| crystal | symmetry | system | theory | remark | result |
|---|---|---|---|---|---|
| C14 Laves phase TiFe2 | P63/mmc, #194 | (10-10) surface, Ti2Fe-terminated, with 2 Fe beneath | r²SCAN | - | surface energy γ 2.52 J/m^2 |
| ErMn4Al8 | I4/mmm, #139 | (110) surface, terminated by a half-occupied layer of Mn, with 2 Al beneath | r²SCAN | - | E_vac − EF 4.36 eV |
| CaCu2F8 | I422, #97 | (112) surface, F-terminated, with 2 F beneath, from the bulk band edges | HSE | - | electron affinity 7.21 eV |
| 6H-perovskite Ba3YIr2O9 | - | (10-11) surface, Ba2O6-terminated, with Ir beneath | r²SCAN | - | E_vac − EF 3.76 eV |
| Cu2GaBS4 | I-4 | Cr on Cu's site, site 2a at 0 0 0 | r2SCAN with HSE06 band edges | - | emission FWHM at 300 K for electron capture in charge state +1 0.23 eV |
| Ca2PtSnO6 | P21/c, #14 | Ca-site vacancy | r2SCAN with HSE06 band edges | further charges may be stable | emission FWHM at 300 K for electron capture in charge state -1 0.48 eV |
| half-Heusler ThNiSn | - | (100) surface, ThSn-terminated, with Ni beneath and, on the other side, Ni-terminated, with ThSn beneath | r²SCAN | - | averaged surface energy E_surf 1.32 J/m^2; average isotropic surface stress (positive = tensile) 0.2 N/m |
| α-quartz germanium dioxide | - | oxygen–germanium divacancy (V_O–V_Ge) | HSE | the host may rearrange around v_Ge–v_O(0); v_Ge–v_O(0) may not be converged; v_Ge–v_O can rearrange into a lower defect; v_Ge can rearrange into a lower defect | complex binding energy ((V_Ge–V_O)^× from V_Ge^× + V_O^×, isolated defects minus complex) 3.80 eV |
| Zr5AlPb3 | P63/mcm, #193 | (0001) surface, terminated by a half-occupied layer of Zr2Al, with Zr3Pb3 beneath | r²SCAN | - | surface relaxation Δz of the outer Zr atoms (relative to the slab center, outward positive) -0.27 Å; surface relaxation Δz of the outer Al atoms (relative to the slab center, outward positive) -0.09 Å |
| Ag2MgInF7 | Imma | (013) surface, ending in 3 F over Ag3In, from the bulk band edges | HSE | - | E_vac − E_VBM 7.45 eV |
| Mo3.75Ta1.25Si3 | I4/mcm, #140 | random alloy | r²SCAN | - | cell volume per atom 14.6 A^3/atom |
| triclinic copper tungstate | - | (101) surface, O-terminated, with O beneath | r²SCAN | - | surface energy γ 0.63 J/m^2 |
| Ag3P11 | Cm, #8 | C replacing P, 4b lattice site, (x, y, z) = (0.33, 0.28, 0.27), growth limit where this defect forms most easily | r2SCAN with HSE06 band edges | - | E_form (EF at midgap) 1.42 eV |
| low quartz (silica) | - | H–C defect pair (H_i–C_Si) | r²SCAN | - | (+1/−1) charge transition level above the VBM 4.06 eV |
| Au2O3 | Fdd2 | Cl on O's site, site 8a at 0 0 0.06 | r2SCAN with HSE06 band edges | - | (+1/0) charge transition level above the VBM 1.67 eV; (+1/0) charge transition level below the CBM 0.84 eV |
| Ca4GeP4 | P42/nmc, #137 | Cr replacing Ge, under the most favorable growth conditions for the defect | r2SCAN with HSE06 band edges | further charges may be stable | formation energy at the VBM for charge state +2 -0.17 eV; formation energy at the VBM for charge state +1 -0.20 eV; formation energy at the VBM for charge state 0 0.17 eV |
| CaAuBi | F-43m, #216 | Au and Bi on each other's sites, charge: 0 | r2SCAN+rVV10 | - | total energy change on exchanging the positions of two nearby atoms 3.64 eV |
| Hg3CdS4 | I-42m | S on Cd's site | DD-RSH-CAM | further charges may be stable | (+4/+3) charge transition level above the VBM 0.21 eV; (+4/+3) charge transition level below the CBM 0.78 eV; (+3/+2) charge transition level above the VBM 0.33 eV; (+3/+2) charge transition level below the CBM 0.66 eV; (+2/+1) charge transition level above the VBM 0.35 eV; (+2/+1) charge transition level below the CBM 0.65 eV |
| AgHg2BS4 | Pmn21 | (010) surface, ending in 2 S over 2 Hg | r²SCAN | - | mean of the two principal surface stresses (tension positive) 0.3 N/m |
| manganese hexafluorotitanate | Fm-3m, #225 | (110) surface, terminated by 2 F, with MnTiF2 beneath | r2SCAN+U | - | surface energy γ 0.57 J/m^2 |
| Ba5V5O14 | P-3m1, #164 | (01-11) surface, Ba-terminated, with Ba and O beneath, from the bulk band edges | r²SCAN | - | electron affinity 1.66 eV |
| filled skutterudite LaFe4P12 | - | neutral Fe-site vacancy, Fe-rich conditions | r²SCAN | - | E_form 3.11 eV |
| YSi3 | I4/mmm, #139 | (001) surface, terminated by a half-occupied layer of Y, with Y beneath | r²SCAN | - | surface energy γ 1.13 J/m^2 |
| ordered Ga0.75Al0.25P | P-43m, #215 | P-site vacancy, under the most favorable growth conditions for the defect | r2SCAN with HSE06 band edges | further charges may be stable | formation energy at the VBM for charge state -3 8.40 eV |
| Hg2CdZnS4 | I-42m | (001) surface, ending in half a plane of Hg over 2 S | r²SCAN | - | surface energy γ 0.25 J/m^2 |
| LiPbP3O9 | P-1, #2 | neutral P-site vacancy, 2i site at (0.27, 0.84, 0.44), P-rich conditions | r²SCAN | - | E_form 10.08 eV |
| WSeS | P-3m1 | S vacancy, site 2d at 1/3 2/3 0.94, in the growth that favours it most | r2SCAN+rVV10 with HSE06 band edges | - | formation energy at the VBM for charge state 0 2.29 eV; formation energy at the VBM for charge state -1 3.25 eV; formation energy at the VBM for charge state -2 4.39 eV |
| Ti3Pt5 | Ibam, #72 | neutral Ti-site vacancy, under Ti-rich growth conditions, 4a site at x = 0, y = 0, z = 0.25 | r²SCAN | - | E_f (unrelaxed) 3.48 eV; total magnetic moment change ΔM 0.0 Bohr magnetons |
| BiMnGeO5 | C2/c | (110) surface, ending in O over GeO | r2SCAN+U | - | energy of occupied surface states above the valence band maximum 0.16 eV; E_CBM − ESS (lowest unoccupied surface state) 0.34 eV; mean of the two principal surface stresses (tension positive) 3.0 N/m |
| Ta4Fe4Si7 | I4/mmm | (110) surface, ending in 3 Si over 4 Fe and, on the other side, ending in 2 Si over Ta | r²SCAN | - | averaged surface energy E_surf 2.22 J/m^2; average isotropic surface stress (positive = tensile) 1.7 N/m |
| TeSe | P1, #1 | H interstitial | r2SCAN+rVV10 with HSE06 band edges | - | no-phonon line energy for electron trapping by the defect in charge state 0 0.52 eV; E_rel (e⁻ capture at q = 0) 0.35 eV; average phonon energy for electron capture in charge state 0 74 meV; classical electron capture barrier for charge state 0 0.02 eV |
| W0.5Nb0.5 | Im-3m | random alloy | r²SCAN | - | alloy formation energy relative to the end members -39.7 meV per atom; alloy interaction parameter -0.159 eV per shared site; density 13.68 g/cc; relative volume of mixing ΔV_mix/V_Vegard -0.9 % |